Simulation summary

We ran WC on In₂BAs₂Sb (space group Imm2, no. 44) (remark: doubtful: the gap is so narrow that the bands may be crossed or inverted) and found that its calculated minimum vertical band gap is 0.033 eV.
When ZnHg₄SSeTe₃ (space group Cm, no. 8) is calculated with CAM-B3LYP, the calculated minimum vertical band gap is 2.224 eV.
We ran HSE on Cu₂AlBSe₄ (space group I-4, no. 82) and found that its calculated minimum vertical band gap is 2.648 eV and its mh* (harmonic average over directions) is 0.488 mₑ.
We ran r²SCANh on La₂Zn₂AsSbO₂ (space group P4mm, no. 99) (+1.6% biaxial strain in the (001) plane) and found that its calculated minimum vertical band gap is 0.944 eV.